Formula  Space group  Case  Theory  Remark  Result  measured
WRh2Cu  -  slab model of the (100) surface, about 8 Å thick ({110} on the underlying tetragonal axes), with Ag for the outermost Cu  WC  -  work function 4.94 eV  -
MnCdAl4O8  F-43m, cubic  -  HSE06  -  theoretical band-gap energy 3.94 eV  -
Pd2AgZn  P4/mmm, tetragonal  substitutional gallium on the zinc site (GaZn), 12.5% Ga  GGA-PBEsol  -  density of electronic states g(E) within roughly 0.4 eV on either side of the Fermi level 0.255 states/eV per atom  -
(11-20)-oriented Ga3Al2N3P2 surface  R3m, rhombohedral  5.1 Å film  HSE06  -  VBM depth below vacuum 5.58 eV  -
W2Rh3Zn  P4/mmm  (110) surface, 7.8 Å film  r²SCAN  -  density of electronic states g(E) within roughly 0.2 eV on either side of the Fermi level 0.801 states/eV per atom  -
HfWSi2C4  P3m1, trigonal  substitutional indium on the silicon site (InSi) (site 1 of 2), 1 in 8  MS0  -  density of electronic states g(E) within roughly 0.4 eV on either side of the Fermi level 0.324 states/eV per atom  -
CaLaZn  I4mm, tetragonal  -  BEEF-vdW  doubtful: it includes the strain energy of another functional's geometry  formation energy -0.19 eV per atom  -
Sr2Ta2O7  C2/m, monoclinic  substitutional chlorine on the oxygen site (ClO) (3-fold site), 1 in 21  r²SCAN+rVV10  doubtful: differences from other cells or methods may come from unequal k-meshes, smearings or other settings  maximum local spin moment 0.232 Bohr magnetons  -
(100)-oriented Fe7Ga3 surface  C2/m, monoclinic  12.7 Å film  BEEF-vdW  -  magnetic moment per atom 1.62 μB/atom  -
TiNb2Ru6Al3  C2/m  Ga substituting for Al (site 2 of 2), 1 in 6  EV93  -  density of electronic states g(E) within roughly 0.4 eV on either side of the Fermi level 0.500 states/eV per atom  -
Mg3Ir2RhIn3  P-62m, hexagonal  -  LDA  -  theoretical band-gap energy 0.00 eV  -
(001)-oriented Ti2Co surface  I4/mmm, tetragonal  9.5 Å film  GGA-PBEsol  -  work function 4.24 eV  -
(11-20)-oriented Ga2PSb surface  P3m1, trigonal  4.1 Å film  LDA  -  theoretical band-gap energy 1.56 eV  -
Fe4Co3Pd  I41/amd, tetragonal  -  TM  -  magnetic moment per atom 2.13 μB/atom  -
Ru2B3  P63/mmc, hexagonal  substitutional oxygen on the boron site (OB) (6-fold site), 1 in 24  GGA-PBEsol  -  substitution energy E_sub 2.18 eV  -
(100)-oriented YCo2Ga2 surface  P4/nmm, tetragonal  6.0 Å film  r²SCAN  doubtful: it includes the strain energy of another functional's geometry  surface formation energy 1.70 J/m²  -
K2CuPbN6O12  Fmmm, orthorhombic  -  HSEsol  -  maximum local spin moment 0.662 Bohr magnetons  -
Heusler TiCo2Al  Fm-3m, cubic  substitutional tin on the aluminum site (SnAl), 1 in 8  GGA-PBEsol  -  density of electronic states g(E) within roughly 0.4 eV on either side of the Fermi level 0.569 states/eV per atom; spin polarization near E_F 36.25 %; cell spin magnetic moment 8.85 Bohr magnetons; maximum local spin moment 0.729 Bohr magnetons  -
RbCuO2  Cmcm  (100) surface, 12.1 Å film  vdW-DF3-opt2  -  theoretical band-gap energy 0.50 eV  -
Ga2S2Te  I41md  Br substituting for S, 1 in 12  r²SCAN  -  lattice parameter a 7.227 Å; lattice parameter c 10.24 Å; mean dopant-site bond length (CN = 3) 2.660 Å; relative change in volume per atom 2.581 %  -
NiTa2O6  P42/mnm  -  GGA-PBEsol  -  lattice parameter a 4.727 Å; lattice parameter c 8.998 Å  a = 4.722, c = 9.15 Å (trirutile)
TiPt4Se10  P-3m1, trigonal  -  HSE06+D3(BJ)  -  density of electronic states g(E) within roughly 0.4 eV on either side of the Fermi level 0.123 states/eV per atom  -
MgZnS2  Pmc21  (010) surface, 13.5 Å film  HSE06  -  theoretical band-gap energy 3.83 eV  -
Mg2Si  P-62m  neutral Mg-on-Si antisite (site 1 of 2), 54-atom cell, Mg-rich  PET-MAD-S 1.6 (machine-learned potential)  -  formation energy E_f 2.12 eV  -